Calculated properties

Q: What does r²SCAN give for Au substituting for Si at the Σ5 (001) twist grain boundary in diamond-cubic Si (charge 0, one solute atom per 1.48 nm²) (remark: not checked against measurements)?
A: The E_seg at the most favorable segregation site, relative to a substitutional site in bulk Si (negative if bound) is -0.95 eV.